Simulation summary

Pd ad-cluster of 5 atoms on Ir(111), lowest total energy among the structures sampled, no cluster-surface reaction by DFT-PBEsol (remark: the same calculation in r2SCAN+rVV10 missed its lab check) => E_b/n relative to isolated adatoms (positive = attractive) 0.31 eV, energy cost of splitting off one atom as an isolated adatom 0.51 eV, E_form per atom (vs. bulk metal) 0.17 eV, binding energy per atom relative to free atoms (positive = bound) 4.28 eV, reaction energy for dissociation into adsorbed fragments of 3 and 2 atoms 0.71 eV
gas-phase reaction between Ti(CH₃)Cl₃ and SiCl₃ yielding Ti(CH₃)Cl₂ and SiCl₄ by abstraction by r²SCAN-D4//ωB97X-D3(BJ) (remark: the same calculation in ωB97M-V missed its lab check on activation energies) => activation enthalpy at 298 K relative to the separated reactants on the doublet surface 5.0 kJ mol⁻¹
magnesium monoxide, substitutional Mn impurity at the Mg site (Mn_Mg), charge +2, spin 3/2, about Oh symmetry, nucleus: O with 6 Mg at 2.09 to 2.12 Å, 3.62 Å from the atom with the most spin, mean of 8 alike by hybrid DFT (HSE06) => principal component of A(¹⁷O) with the smallest absolute value -0.07 MHz, ¹⁷O A-tensor eigenvalue of intermediate magnitude -0.07 MHz, largest-magnitude principal value of the ¹⁷O hyperfine tensor -0.81 MHz, core-polarization contribution to the ¹⁷O isotropic hyperfine coupling constant 0.05 MHz
non-crystalline Ga-Zn oxide of metal composition Ga:Zn = 1:5, O atom (neighbours Ga at 1.86 Å (which has 4 O), Zn at 2.00 Å (4 O), Zn at 2.01 Å (4 O), Zn at 2.16 Å (4 O)), defect-free, melt-quenched sample 3, broadened by 1 eV, energy scale aligned to the experimental peak of ZnO by r²SCAN with half a core hole (remark: such values missed their lab check; a learned potential made the glass) => O K-edge onset energy (σ = 0.25 Mb) 531.99 eV, centre of gravity of the oxygen K-edge X-ray absorption spectrum over 528–548 eV 538.97 eV, E_peak (O K-edge XAS, peak 1 of 3) 534.5 eV, O K-edge photoabsorption peak location (no. 2 of 3) 537.4 eV, energy of the 3rd of 3 absorption maxima at the oxygen K edge 542.6 eV
Ge–Si bond cleavage in Ge(SiH₃)(OH)F-SiH₃ (a cluster model of SiGe) by HF₂⁻ in aqueous solution, 1 M etchant, 3 more waters treated explicitly, associative channel by LC-ωPBE-D3(BJ)/SMD//B3LYP-D4 (remark: this method missed its lab check) => ΔG(separated reactants → reactant complex) at 25 °C 21.9 kJ mol⁻¹, G(first intermediate, adduct) − G(separated reactants) at 25 °C 18.7 kJ mol⁻¹, G_rel(TS2) at 25 °C (Ge–Si bond rupture, isolated reactants = 0) 153.3 kJ mol⁻¹, G(INT2) − G(separated reactants) at 25 °C (bond broken, new group on the center) 144.8 kJ mol⁻¹, ΔG(separated reactants → TS3) at 25 °C with 2 H transfers in TS3 157.6 kJ mol⁻¹, ΔG of the product complex vs. separated reactants (25 °C) -18.1 kJ mol⁻¹
(CH₃)₂NNH₂* → N(CH₃)₂* + NH₂* over Ru(0001) precovered with 1,3-cyclohexadiene at 1.9 nm⁻², 1.59 nm² cell, chd: 1,3-cyclohexadiene by harmonic transition-state theory on r²SCAN+rVV10//rev-vdW-DF2 (remark: the same calculation in rev-vdW-DF2 missed its lab check on clean surfaces' barriers; any barrier to entering the layer is left out; may be too fast, as any rise to the separated fragments isn't counted) => log10 of the reactive sticking coefficient at 300 °C, neglecting site blocking by the layer 0.0
interstitial O in non-crystalline Ga-Zn oxide of metal ratio Ga:Zn = 1:1, mean across sites by HSE06 + transition-state theory with r²SCAN prefactors (remark: a learned potential made the glass; not checked against measurements; it may sooner change its charge at most sites; a lower hop is often missed) => log10 Γ for the lowest-barrier hop of the O–O bond onto a different pair of O, Γ in s⁻¹, q = 0, 100 °C -5.7, log10 Γ for the lowest-barrier hop of the O–O bond onto a different pair of O, Γ in s⁻¹, q = 0, 250 °C -0.3, log10 Γ for the lowest-barrier hop of the O–O bond onto a different pair of O, Γ in s⁻¹, q = 0, 400 °C 2.6
bare Co(0001), surface Co atom (bonded to 9 Co, and to Cl and Zr of the adsorbate; 0.1 Å above the adsorbate-free surface's top heavy atom; one of 2 alike) beside intact adsorbed ZrCl4, coverage 1.19 per nm² by r²SCAN on r²SCAN+rVV10 geometries => Q_Bader of Co (ground state) 0.11 e, Q_Bader of Co (final state, incl. core-hole charge) 0.00 e, ground-state spin moment on the cobalt atom 1.85 μ_B, site-resolved Co spin moment after core-hole creation 0.52 μ_B
InP (F-43m), Se on P's site at the P core of the 90° Shockley partial, Burgers vector 1/6⟨112⟩, line along ⟨110⟩, glide plane (111), core structure: glide set, with the double-period reconstruction, one defect per 16.7 Å of line by HSE06 on r²SCAN geometries (remark: not checked against measurements) => equilibrium charge state q at the dislocation core for E_F = E_VBM + E_g/2 1 e, stable q (bulk site, E_F − E_V = E_g/2) 1 e
Si₂H₆* dissociation into SiH₃SiH₂* and H* on Si-terminated NbSi₂(101̄2) with 6.5 preadsorbed Br atoms per nm², surface cell area 1.53 nm² by optB88-vdW//rev-vdW-DF2 (remark: the same calculation in rev-vdW-DF2 missed its lab check on clean surfaces' barriers; the surface itself rearranges; an adsorbed state may be short-lived; the saddle has no imaginary mode on a rigid slab; DFT didn't follow the whole path) => reaction barrier measured from the adsorbed reactant 0.81 eV
an α-In2Se3-type monolayer of Al2SeTe2 (Se-Al-Te-Al-Te from the bottom), the polar form is the one with its fourfold metal below, in the reversed form with its fourfold metal above, on the polar form's lattice by DFT-PBEsol (remark: not checked against measurements; the gap closes away from the polar form, so it's sensitive to the k-mesh) => total-energy difference E − E(polar) 75.30 meV per 5-atom cell
reaction Mo(CH3NCH2)(N(CH3)2)* → Mo(N(CH3)2)* + CH3NCH2* on Si-terminated Mo3Si(110) precovered with 14.8 Si per nm², surface cell area 1.35 nm² by optB88-vdW//rev-vdW-DF2 (remark: the same calculation in rev-vdW-DF2 missed its lab check on clean surfaces' barriers; the surface itself rearranges; the layer has a lower arrangement that the search missed; the saddle has no imaginary mode on a rigid slab) => reaction barrier measured from the adsorbed reactant 0.63 eV, reverse activation barrier from the separately adsorbed products 1.64 eV